Compound, System, Theory, Remark, ⁶⁷Zn NQCC (C_Q) [MHz]
amorphous InGaZnO4 of low density (5.53 g/cm³), "Zn atom (bonded to 4 O at 1.87 to 2.10 Å), defect-free, quenched sample 1", r2SCAN with semicore states, "such values missed their lab check; a learned potential made the glass; the sign means little, as η is near 1", 27.5